r2SCAN run on TaNi2Al(110) surface (Fm-3m), 10.5-Å-thick slab finished: density of states within about 0.2 eV of the Fermi energy = 0.572 states/eV per atom
HSE06 run on La4Ir2Rh (C2/m) finished: density of states within about 0.2 eV of the Fermi energy = 0.502 states/eV per atom
PBEsol run on Nb4B2SnAs (P-6m2) finished: density of states within about 0.2 eV of the Fermi energy = 0.395 states/eV per atom, G_H = 106.3 GPa, Hill Young's modulus E_H = 267.0 GPa, elastic stiffness c11 = 285.3 GPa, elastic stiffness c12 = 110.0 GPa, elastic stiffness c13 = 137.4 GPa
r2SCAN run on Pt2Ni (I4/mmm), (100) surface, 4.1 Å film finished: density of states within about 0.2 eV of the Fermi energy = 0.992 states/eV per atom, DOS spin polarization near E_F = -55.99 %, maximum site-projected spin moment = 1.201 Bohr magnetons
HISS run on Y2Ni2Cu3(100) surface (C2/m), 4.4-Å-thick slab finished: density of states within about 0.2 eV of the Fermi energy = 0.326 states/eV per atom
HISS run on Ti2MoSb (P4/mmm) finished: density of states within about 0.2 eV of the Fermi energy = 0.451 states/eV per atom, mean Fermi speed = 5.221 10⁵ m/s
HISS run on Zr5In (Cmmm) finished: density of states within about 0.2 eV of the Fermi energy = 0.914 states/eV per atom
PBEsol run on SrZn2, (10-11) thin film, slab thickness of about 14 Å finished: density of states within about 0.2 eV of the Fermi energy = 0.860 states/eV per atom